{"formula": "ScCu2Al", "sg": "Fm-3m", "case": "elements: metals", "xc": "r2SCAN", "energy of the cheapest swap of two unlike atoms [eV]": 1.24}
{"formula": "ZrCuGe2", "sg": "P4/nmm", "xc": "r2SCAN", "shear modulus [GPa]": 79, "Young's modulus [GPa]": 196}
{"formula": "PbCdZn4BeIn8Se20", "sg": "P1", "xc": "r2SCAN+rVV10", "bulk modulus [GPa]": 39}
{"formula": "Cd6Te5S", "sg": "P31m", "xc": "DD-r2SCANH with spin-orbit coupling", "excess of the least direct gap over the band gap by DD-r2SCANH [eV]": 0.00}
{"formula": "Sr3Pt2Sb2I", "sg": "R-3m", "xc": "r2SCAN+rVV10", "bulk modulus [GPa]": 51}
{"formula": "PoO(TeO3)", "sg": "Pnma", "xc": "r2SCAN+rVV10", "energy of formation [eV/atom]": -1.13}
{"formula": "PbBi2Ta2O9", "sg": "Cmc21", "xc": "r2SCAN", "net moment [μB/atom]": 0.00}
{"formula": "KTl3(SeO3)2", "sg": "C2/m", "case": "N-for-O substitution (N_O)", "xc": "the study of a defect (r2SCAN, along one configuration coordinate)", "defect's Huang-Rhys factor": 15.3, "room-temperature width of the acceptor's emission band [eV]": 0.52}
{"formula": "NaSr4SiS4", "sg": "C2", "xc": "r2SCAN", "volume [Å³/atom]": 26.9}
{"formula": "Al2Si2O7", "sg": "Pnma", "xc": "r2SCAN", "net moment [μB/atom]": 0.00}
{"formula": "NiPtCuIn", "sg": "Pmmm", "xc": "r2SCAN", "net moment [μB/atom]": 0.00}
{"formula": "KZr4AlC2O2(0001) slab", "sg": "P63/mmc", "xc": "r2SCAN", "work function [eV]": 2.46}